Task: estimate the HSE06-D3(BJ)//r²SCAN+rVV10 result for the reaction O-H* + Al2Me6 → O-Al2Me5* + CH4 (first ligand exchange) on α-cristobalite SiO2(101) slab with 4.9 single Si–OH groups per square nanometer of surface (calculated in a cell of 1.63 square nanometers) (remark: not checked against measurements).
Answer: ΔE_ads of the pre-reaction complex (negative when bound) -0.75 eV, final-state energy with the by-product desorbed, referenced to the isolated reactants -2.52 eV, reaction energy from separated reactants to separated products at the most favorable site found -2.73 eV, ΔE (separated reactants → adsorbed products, before desorption) -2.67 eV and desorption energy E_des of the gaseous product 0.16 eV